## tetragonal CuMn2Hf3 [#123]
r2SCAN results
total DOS at the Fermi energy calculated with SOC: 0.87 per eV per atom
binding energy per atom relative to free atoms (SOC included): 4.81 eV atom⁻¹